Calculated properties

Within hybrid DFT (HSE06), B on N's site in BN (F-43m) (charge +1, spin 1/2, about Cs symmetry, nucleus: B with 4 N at 1.55 to 1.57 Å, 4.0 Å from the atom with the most spin, mean of 2 alike) (remark: the ground state is unsure; in a test radical the isotropic part was over 25% off the all-electron value) is found to have a smallest-magnitude principal value of the ¹¹B hyperfine tensor of 4.71 MHz, a middle ¹¹B hyperfine tensor eigenvalue (ordered by magnitude) of 5.03 MHz, a ¹¹B principal hyperfine component Azz (largest in magnitude) of 10.3 MHz and a core spin-polarisation contribution to the ¹¹B Fermi contact term of -1.38 MHz.